First-principles data

wurtzite AlN with Li on 2.08% of the cation sites and Si on 4.17% of the cation sites, stress-free, one quasi-random Al45Si2LiN48 cell, lowest unconstrained path found for polarization reversal in 48 formula units; DFT (r2SCAN) (remark: not checked against measurements); energy barrier for polarization reversal 84.3 meV per formula unit